Calculations on the reaction Rh(cod)(Cp)* → Rh(Cp)* + cod* on Rh(111) precovered with 5.1 H per nm² (1.57 nm² cell, cod: 1,5-cyclooctadiene) with harmonic transition-state theory on rev-vdW-DF2 (remark: this method missed its lab check on clean surfaces' barriers; any barrier to entering the layer is left out; DFT didn't follow the whole path; may be too fast, as any rise to the separated fragments isn't counted) yield a log10 γ (reaction probability per gas-phase collision with the surface, no blocking by the layer, 300 °C) of -4.3.
With harmonic transition-state theory on optB88-vdW//rev-vdW-DF2, we obtain for HCOOH* → HCO* + OH* on CH2CHCH2-precovered Mo(321) (2.7 CH2CHCH2/nm²) (supercell area of 1.11 nm²) (remark: the same calculation in rev-vdW-DF2 missed its lab check on clean surfaces' barriers; any barrier to entering the layer is left out) a log10 γ (reaction probability per gas-phase collision with the surface, no blocking by the layer, 300 °C) of 0.0.
Calculations on the SiH2I2* → SiHI2* + H* step on a CoSi(100) slab with Co/Si termination and 3.2 Me-amd per nm² already adsorbed (1.56 nm² cell, Me-amd: N,N'-dimethylacetamidinate) with harmonic transition-state theory on RPBE//rev-vdW-DF2 (remark: the layer has a lower arrangement that the search missed; the barrier may be too low, as DFT didn't follow the whole path; any barrier to entering the layer is left out) yield a log10 γ (reaction probability per gas-phase collision with the surface, no blocking by the layer, 300 °C) of -26.2.
With harmonic transition-state theory on RPBE//rev-vdW-DF2, we obtain for the reaction Ru(CH2CHCHCH2)(PhEt)* → Ru(cyclo[C(CH2CH2)CHCHCHCHCH])(CH2CHCHCH2)* + H* on Ru(10-15) precovered with 11.8 H per nm² (1.69 nm² cell, PhEt: ethylbenzene) (remark: may be too fast, as any rise to the separated fragments isn't counted) a log10 γ (reaction probability per gas-phase collision with the surface, no blocking by the layer, 300 °C) of -19.1.
Calculations on the reaction Al(CH3)2Cl* → Al(CH3)2* + Cl* on Al/Ni-terminated NiAl(110) precovered with 7.5 Cl per nm² (0.94 nm² cell) with harmonic transition-state theory on optB88-vdW//rev-vdW-DF2 (remark: the same calculation in rev-vdW-DF2 missed its lab check on clean surfaces' barriers; no saddle was found on the path; may be too fast, as any rise to the separated fragments isn't counted) yield a log10 γ (reaction probability per gas-phase collision with the surface, no blocking by the layer, 300 °C) of -11.3.
With harmonic transition-state theory on optB88-vdW//rev-vdW-DF2, we obtain for the reaction HI* → H* + I* on Ni/Si-terminated NiSi(111) precovered with 6.0 I per nm² (1.16 nm² cell) (remark: the same calculation in rev-vdW-DF2 missed its lab check on clean surfaces' barriers) a log10 γ (reaction probability per gas-phase collision with the surface, no blocking by the layer, 300 °C) of -6.3.
Calculations on the reaction Ir(hfac)(CO)2* → Ir(hfac)(CO)* + CO* on Ir(211) precovered with 7.7 CO per nm² (1.82 nm² cell, hfac: hexafluoroacetylacetonate) with harmonic transition-state theory on rev-vdW-DF2 (remark: this method missed its lab check on clean surfaces' barriers; may be too fast, as any rise to the separated fragments isn't counted) yield a log10 γ (reaction probability per gas-phase collision with the surface, no blocking by the layer, 300 °C) of 0.0.